When ZnTiN2 (Pmc21) is calculated with r²SCAN, the volume is 12 Å³ per atom. We ran r²SCAN on MnCoAs (F-43m) and found that its volume is 14 Å³ per atom.